When the initial uptake of (tert-butylimido)tris(dimethylamido)tantalum after the inhibitor aniline (100 Pa; a layer with a one-molecule gap in each cell wherever it stays) on clean (110) surface of tungsten in comparison with amorphous SiO$_2$ bearing 4.1 OH per square nanometer (10 Pa precursor partial pressure) is calculated with transition-state theory on r2SCAN+rVV10 (no better than guessing on published processes) (remark: this method missed its lab check on sticking probabilities; first steps on ideal surfaces, not a film's selectivity; one patch of a glass that a learned potential made; the limits are for a further step that takes 1 s or no time; the slab has a lower form; this approach missed its lab check on selectivity; uptake on W(110) may be too high), the lower bound on log10 of the ratio of uptake rates, W(110) to SiO$_2$, at 350 °C is -3.6 and the log10(uptake rate on W(110) / uptake rate on SiO$_2$) at 350 °C, upper limit is 0.1.

When a W-on-Ga substitution in CuAu-I ordered In$_{0.5}$Ga$_{0.5}$As (ordered phase of the alloy, minimum-energy defect configuration at each q) is calculated with DD-r2SCAN (remark: not checked against measurements), the algebraically smallest eigenvalue of P$_{ij}$, the elastic dipole tensor, in the +1 charge state with E$_F$ at the valence-band edge (positive if the crystal expands) is -0.1 eV, the intermediate principal value of the elastic dipole tensor (positive = expansive) for charge state +1, Fermi level at the VBM is 3.0 eV and the most positive principal value of the elastic dipole tensor for charge state +1, Fermi level pinned at the VBM (positive for an expansive defect) is 3.0 eV.

We ran PBEsol ΔSCF on r2SCAN+rVV10 geometries on a C atom (in C4CoO4; bonded to O and Co, and to Co of the surface) of reacted Co2(CO)8 (split into 2 × C4CoO4 (on Co and Si)) on bare CoSi2(111), ending in a Si-Co-Si trilayer (coverage 0.91 per nm²) (remark: not checked against measurements; other products may be lower) and found that its binding-energy shift ΔE$_b$ of the C 1s photoemission peak after adding the work function of the surface without adsorbates, taking C attached to O and Co in gas-phase Co$_2$(CO)$_8$ as zero is -2.52 eV.

We ran RPBE//rev-vdW-DF2 on Cu4Al (space group P213) (remark: not checked against measurements) and found that its harmonic formation free energy at 200 °C is -0.125 eV atom⁻¹, its harmonic formation free energy at 300 °C is -0.126 eV atom⁻¹ and its harmonic formation free energy at 400 °C is -0.127 eV atom⁻¹.

We ran B3LYP-D4/C-PCM on the intermediate in the aqueous oxidation of the Si-Ge bond of Si(OSiH3)3-GeH3 (a cluster model of SiGe under its native oxide) by HO2⁻ (3 further explicit waters, etchant at 1 mol/L, multistep oxidation; at this point: adduct) and found that its length of the Si–Ge bond to the leaving group is 2.421 Å.

When a C-on-O substitution in zinc monoxide (ZnO) is calculated with r2SCAN with HSE06 band edges (remark: an unsure finite-size correction), the ZPL position for electron capture by a center of charge +3 is 1.28 eV, the lattice relaxation energy for electron capture by the +3 charge state is 1.05 eV, the average phonon energy for electron capture in charge state +3 is 40 meV, the lower bound on the Huang–Rhys factor S for electron capture in charge state +3 is 26.1 and the classical barrier for electron capture by multiphonon emission at a center of charge +3 is 0.01 eV.

We ran PBE0-D3(BJ) on the gas-phase reaction Ti(N(CH3)2)2Cl2 → Ti(CH3NCH2)Cl2 + HN(CH3)2 and found that its absolute value of the TS imaginary frequency is 1514 cm⁻¹, its TS C···H distance (bond cleavage) is 1.49 Å, its TS Ti···N distance (bond cleavage) is 2.024 Å and its d$_{TS}$(N-H), forming bond is 1.305 Å.

When the first TS of Si-N bond scission by the HF$_2$⁻ ion in aqueous solution (Si(NHSiH$_3$)(OH)$_2$-NHSiH$_3$ cluster model of silicon nitride) (3 further explicit waters, etchant at 1 mol/L, associative path; at this point: Si-F forms) is calculated with ωB97M-V/SMD//B3LYP-D4, the Si(central)–N(leaving) Wiberg index is 0.54, the intrinsic atomic orbital (IAO) charge on the Si center is 1.85 e, the net atomic charge of the leaving N from IAO population analysis is -0.98 e and the Si-F Wiberg bond order (forming bond) is 0.12.

When the reaction Pt(O$_2$CH)$_2$(g) + e⁻ → Pt(O$_2$CH)⁺(g) + O$_2$CH(g) + 2e⁻ is calculated with ωB97M-V//ωB97X-D3(BJ) (remark: not checked against measurements), the thermochemical threshold at 0 K is 13.20 eV.

We ran transition-state theory on HSE06-D3(BJ)//r2SCAN+rVV10 on the reaction O-[C3H9Si]* + AlCl3 → O-AlCl2* + [C3H9Si]Cl at a full inhibitor layer of (dimethylamino)trimethylsilane (bound by SiMe3(NMe2) + H* → SiC3H9* + C2H7N; 0.7 per nm²) on methyl-terminated amorphous SiO$_2$ with residual OH (2.8 Si-CH$_3$ and 1.4 OH per nm²), a model of SiOCH (at a gas pressure of 10 Pa, in a 1.45 nm² simulation cell) (remark: not checked against measurements; one patch of a glass that a learned potential made; the slab may have a lower form; with estimated vibrations) and found that its E$_a$(from adsorbed state, 250 °C) in the Arrhenius rate law is 1.41 eV, its log10 of the forward rate constant from the adsorbed state (s⁻¹) at 250 °C is -0.6, its log10 of the rate constant of the reverse reaction in s⁻¹ at 250 °C is 0.5, its Arrhenius-form activation energy for release of the gaseous product from the surface at 250 °C is 1.12 eV, its log10 of the desorption rate constant of the gaseous product in s⁻¹ at 250 °C is 8.5 and its log10 of the reaction probability at 250 °C is -7.2.

We ran rev-vdW-DF2 on SiF$_2$N(CH$_3$)$_2$(a) → SiFN(CH$_3$)$_2$(a) + F(a) on the Si-terminated (112) face of the tetragonal polymorph of WSi$_2$ (remark: not checked against measurements) and found that its surface reaction energy ΔE, each adsorbate in its own cell is 0.30 eV.

When the gas-phase reaction BMe2(NEtMe) → BMe(NEtMe) + Me is calculated with a collision-limit estimate on CCSD(T)//PBE0-D3(BJ) (remark: not checked against measurements), the upper-limit estimate of log10(k$_∞$ / s⁻¹) at T = 200 °C is -27.7, the upper-limit estimate of log10(k$_∞$ / s⁻¹) at T = 300 °C is -19.6 and the upper-limit estimate of log10(k$_∞$ / s⁻¹) at T = 400 °C is -13.8.